compound; case; theory; remark; result
SnO; sheet; GGA-PBE; -; conduction band minimum below the vacuum level 2.34 eV
FeCrBr6; sheet, +1.6% equibiaxial in-plane strain; GGA-PBE; not the ground state; net spin moment 1.00 μB/atom